Simulation summary

Within transition-state theory on rev-vdW-DF2//r2SCAN+rVV10, isopropoxodimethylaluminium adsorbed on a full inhibitor layer of aniline (bound by aniline → C6H6N* + ½ H2; 2.0 per nm²), less one molecule per cell, on clean (110) facet of W (cell footprint 1.48 nm²) (remark: not checked against measurements; with estimated vibrations) is found to have an Arrhenius parameter Ea of molecular desorption at 250 °C of 2.31 eV, a 150 °C rate constant for desorption as the intact molecule, as log10(k/s⁻¹) of -7.6, a 250 °C rate constant for desorption as the intact molecule, as log10(k/s⁻¹) of -2.3 and a 350 °C rate constant for desorption as the intact molecule, as log10(k/s⁻¹) of 1.2.
Within transition-state theory on rev-vdW-DF2//r2SCAN+rVV10, MoO2Br2 adsorbed on a-Si3N4 with 4.3 NH2/nm² and 4.3 NH/nm² (cell footprint 1.16 nm²) (remark: not checked against measurements; one patch of a glass that a learned potential made; the slab has a lower form) is found to have an Arrhenius parameter Ea of molecular desorption at 250 °C of 1.22 eV, a 150 °C rate constant for desorption as the intact molecule, as log10(k/s⁻¹) of 3.5, a 250 °C rate constant for desorption as the intact molecule, as log10(k/s⁻¹) of 6.3, a 350 °C rate constant for desorption as the intact molecule, as log10(k/s⁻¹) of 8.2 and a 450 °C rate constant for desorption as the intact molecule, as log10(k/s⁻¹) of 9.5.